First-principles data

PBEsol+SOC gives PuB12 (Fm-3m, no. 225) (+1% [001] uniaxial strain) a density of states within about 0.4 eV of the Fermi level of 0.266 states/eV per atom, a largest spin moment on one atom of 3.773 μB and a largest orbital moment on one atom, in size of 1.505 μB.
DFT-r2SCAN gives ZrMoSn2S8 (C2/m) (-1.2% uniaxial strain along [100]) a density of states within about 0.4 eV of the Fermi level of 0.427 states/eV per atom, an energy relative to the unstrained cell of 0.909 meV/atom and a uniaxial stress, positive in tension of -0.925 GPa.
HSEsol gives Ta3Mn8Mg (P3m1, no. 156) (in the Ta3Mn8Zn lattice) a density of states within about 0.4 eV of the Fermi level of 0.440 states/eV per atom, a spin polarisation near the Fermi level of -2.38 % and a largest spin moment on one atom of 2.720 μB.
DFT-PBEsol gives AuCu5 (Pmmn) (-0.75% uniaxial strain along [001]) a density of states within about 0.4 eV of the Fermi level of 0.303 states/eV per atom, an energy relative to the unstrained cell of 0.419 meV/atom and a uniaxial stress, positive in tension of -1.333 GPa.
DFT-PBEsol predicts that NbWMn2 (Fm-3m, no. 225) has a density of states within about 0.4 eV of the Fermi level of 1.269 states/eV per atom.
DFT (LDA) gives CoCu3In2 (Cm, no. 8) a density of states within about 0.4 eV of the Fermi level of 0.637 states/eV per atom, a spin polarisation near the Fermi level of -37.07 % and a largest spin moment on one atom of 0.962 μB.
MS0 predicts that Ga7P2N4Sb (R3m, no. 160) has a density of states within about 0.4 eV of the Fermi level of 0.112 states/eV per atom.
DFT (LDA) gives Ba6Tc2N6O (R-3, no. 148) a density of states within about 0.4 eV of the Fermi level of 0.600 states/eV per atom.
BEEF-vdW gives HfZrCu2Ga2 (P-6m2, no. 187) (-1% [0001] uniaxial strain) a density of states within about 0.4 eV of the Fermi level of 0.683 states/eV per atom, an energy relative to the unstrained cell of 0.355 meV/atom and a uniaxial stress, positive in tension of -0.860 GPa.
DFT-r2SCAN gives Ti5Mo3 (P4/mmm, no. 123) a density of states within about 0.4 eV of the Fermi level of 1.410 states/eV per atom.
optB88-vdW predicts that AuCu5Sn6 (C2/m, no. 12) has a density of states within about 0.4 eV of the Fermi level of 0.356 states/eV per atom.
LAK predicts that Magnéli phase V9O17 (remark: doubtful: the cells may differ in a second way, such as a distortion that only some of them made, so their differences needn't come from the stated change) has a density of states within about 0.4 eV of the Fermi level of 0.348 states/eV per atom and a largest spin moment on one atom of 1.463 μB.
revTPSS gives Na3Tl3Ga2N6 (P-6, no. 174) a density of states within about 0.4 eV of the Fermi level of 0.513 states/eV per atom.
TPSS predicts that TiPdGe (Pnma) (-1.5% biaxial strain in the (100) plane) has a density of states within about 0.4 eV of the Fermi level of 0.443 states/eV per atom.
BLYP gives Ag2Cu4Ni3Sn3 (P3m1, no. 156) a density of states within about 0.4 eV of the Fermi level of 0.398 states/eV per atom.
DFT-r2SCAN gives PdCu4 (P4_2/m, no. 84) a density of states within about 0.4 eV of the Fermi level of 0.302 states/eV per atom.